Simulation summary

Calculations on rhombohedral Sc$_{2}$Mg$_{3}$Ti$_{2}$B$_{12}$N (#160) with r2SCAN yield a volume of 9.5 Å³/atom.
Calculations on trigonal CdZrTe$_{2}$I$_{2}$ (#164) (gap: HSE06, wavelength: 193, period: 100, width: 30, height: 150) with r2SCAN+D4 with the gap of HSE06, with independent particles yield a film's refractive index n at 193 nm of 2.10 and a film's extinction coefficient k at 193 nm of 1.54.
Calculations on the rhombohedral KGa$_{5}$SnP$_{6}$(11$\bar{2}$0) surface (#160) with r2SCAN yield a work function of 4.50 eV.
With r2SCAN, we obtain for cubic Ta$_{2}$MoFe (#225) a bulk modulus of 220 GPa.
With r2SCAN with the coupling to phonons, we obtain for tetragonal Sc$_{4}$Zr$_{3}$NbN$_{8}$ (#139) a Sommerfeld coefficient γ in r2SCAN of 14.74 mJ/(mol K²).
Calculations on rhombohedral Al$_{4}$Ge (#166) with r2SCAN yield a root-mean-square Fermi velocity of 14.54 10⁵ m/s, a plasma frequency along a of 10.87 eV, a plasma frequency along b of 10.87 eV and a plasma frequency along c of 10.78 eV.
Calculations on the (01-12) surface of CrB2 (R-3m) (no spin) with PBEsol yield a work function of 4.31 eV. Experiment gives CrB2 (P6/mmm) a work function of 3.2 eV (298 K).
Calculations on TaW2Si5 (P4/mmm) with r2SCAN yield a magnetic moment of 0.00 μB/atom.
Calculations on Cs2AuIn3Te6 (C2/c) (temperature: 300) with Boltzmann equation in r2SCAN+rVV10 yield a mean width of the phonons, as a share of their frequency, at 300 K by the Boltzmann equation in r2SCAN of 11.64 %.
With Boltzmann transport at a constant relaxation time (r2SCAN's bands fitted to HSE06's, with spin-orbit coupling), we obtain for hexagonal YAs (#187) a peak power factor with electrons at 600 K for 10 fs of 37.3 μW/(cm K²), a peak power factor with electrons at 600 K for 10 fs along the best axis of 30.9 μW/(cm K²), a Seebeck coefficient without doping at 600 K of 16 μV/K, a conductivity mass with 10²⁰ electrons per cm³ at 600 K of 0.15 mₑ, a Seebeck coefficient with 10²⁰ electrons per cm³ at 600 K from the bands alone of -113 μV/K and a conductivity mass with 10²⁰ holes per cm³ at 600 K of 0.10 mₑ.
With PBEsol, we obtain for Hf3GaN (Cmcm) a volume of 16.0 Å³/atom.
With r2SCAN+rVV10, we obtain for monoclinic K$_{2}$InAlSn$_{4}$ (#9) a magnetic moment of 0.00 μB/atom.